| Compound | Symmetry | Theory | net spin moment [μB/atom] |
|---|---|---|---|
| LiBC4N4 | No. 215 | r2SCAN | 0.00 |